Lu2BiO2 (space group I4/mmm)
functional: r2SCAN+rVV10
volume: 18.7 Å³ per atom

monoclinic Pt4Ni2Co3 (space group C2/m)
functional: r2SCAN
energy of formation: -0.07 eV per atom

YAlI6 (space group Fdd2)
functional: HSE06
theoretical least direct gap: 3.04 eV
theoretical band gap with spin-orbit coupling: 2.58 eV

monoclinic Zn6Sr5NaO12 (space group P2_1), V(O)^0
functional: r2SCAN
change of the net moment by a vacancy: -2.27 μB